Calculated properties

formula; symmetry; functional; result
UCo3B2; No. 191; r²SCAN; "quadrupole coupling size (B) 0.409 MHz; highest NQR line (B) 0.204 MHz"
Sc3OsZn2; No. 65; r²SCAN; "mean Bader charge (Sc) 1.50 e; mean Bader charge (Os) -2.23 e; mean Bader charge (Zn) -1.14 e"
Zr2Sn; No. 194; r²SCAN; states at Fermi level with spin-orbit coupling 0.24 per eV per atom
Ni7InP2; No. 139; r²SCAN; "absorption of a small sphere in water (400 to 700 nm) 20 μm²/μm³; absorption of a small sphere in water (700 to 1350 nm) 4.6 μm²/μm³"
MgGaAlS4; No. 82; r²SCAN; electron effective mass 0.36 m_e
NbV2Mo3; No. 123; r²SCAN; "mean Bader charge (Nb) 0.52 e; mean Bader charge (V) 0.65 e; mean Bader charge (Mo) -0.61 e"
NbRh5Ge; No. 123; r²SCAN; "states at the Fermi level per eV per atom of its element (Nb 4d) 0.28; states at the Fermi level per eV per atom of its element (Rh 4d) 0.64; states at the Fermi level per eV per atom of its element (Ge 4s) 0.033; states at the Fermi level per eV per atom of its element (Ge 4p) 0.15"
ScMgPd4Sn2; No. 166; r²SCAN; "shear modulus 38.7 GPa; Young's modulus 106 GPa; Poisson ratio 0.36; density 8.87 g/cm³; hydrostatic bulk modulus 130 GPa; universal anisotropy index 2.3"
Na2Ag2CaCl6; No. 12; r2SCAN+rVV10; distance to the next valence band 0.00 eV
RuSe2; No. 58; r2SCAN shifted to the HSE06 gap; "refractive index at 589 nm (along a) 5.75; refractive index at 589 nm (along b) 5.04; refractive index at 589 nm (along c) 4.76"
CsCuPdF5; No. 74; r2SCAN+U; "energy above hull 10 meV/atom; density 4.98 g/cm³"
ScNiRhSi2; No. 119; r²SCAN; "shear modulus 76.1 GPa; Young's modulus 198 GPa; Poisson ratio 0.30; density 6.00 g/cm³; hydrostatic bulk modulus 163 GPa; universal anisotropy index 0.11"